{"compound": "ordered Ga0.5Al0.5As", "space_group": "P3m1", "system": "Ge_{Al} defect (site 2 of 3), with 8.33% germanium", "method": "DFT (r2SCAN)", "remark": "doubtful: the moment doesn't fit the electron count, so bands are partly filled on this k-mesh", "net spin moment of the cell [μB]": 0.556, "largest spin moment on one atom [μB]": 0.088}
{"compound": "ordered Hf0.25Ti0.75Si", "space_group": "Pm", "system": "Al_{Si} defect (site 1 of 4), with 12.5% aluminum", "method": "DFT (r2SCAN)", "lattice constant a [Å]": 5.095, "lattice constant b [Å]": 3.687, "lattice constant c [Å]": 6.635, "mean distance from the doped site to its 9 nearest neighbours [Å]": 2.660, "change in volume per atom [%]": 1.573}
{"compound": "ZrSi5N8", "space_group": "I-4", "system": "Bi_{Si} defect (site 1 of 2), 1 of 10 replaced", "method": "DFT-PBE", "remark": "doubtful", "net spin moment of the cell [μB]": 0.334, "largest spin moment on one atom [μB]": 0.062}
{"compound": "PtPdSi2", "space_group": "P21/m", "method": "PET-OMat-S (machine-learned potential)", "remark": "without LO-TO splitting", "top optical phonon [cm-1]": 386}
{"compound": "ordered InSb0.25P0.75", "space_group": "P-43m", "method": "DFT-PBE", "lattice constant a [Å]": 6.131, "density [g/cm³]": 4.857, "mean distance to the nearest neighbour [Å]": 2.636, "mean distance from In to its 4 nearest neighbours [Å]": 2.657}
{"compound": "Ga5AlSb6", "space_group": "C222", "method": "MACE-MPA-0+D3(BJ) (machine-learned potential)", "shear modulus (Hill average) [GPa]": 25.81, "Young's modulus (Hill average) [GPa]": 67.05, "Poisson's ratio (Hill average)": 0.299, "Vickers hardness (empirical estimate) [GPa]": 3.897, "longitudinal speed of sound in a polycrystal [km/s]": 4.110, "transverse speed of sound in a polycrystal [km/s]": 2.201}
{"compound": "CoNi3Si2 (010) surface", "space_group": "P21/m", "system": "film thickness 3.7 Å", "method": "DFT (LDA)", "density of states within about 0.2 eV of the Fermi level [states/eV per atom]": 1.082}
{"compound": "TiPtPd2Si4", "space_group": "Pm", "system": "Pd_{Ti} (q = 0) defect, 32-atom supercell, referenced to the pure elements", "method": "DFT-PBE", "remark": "doubtful: it includes the strain energy of another functional's geometry", "defect formation energy [eV]": 1.3}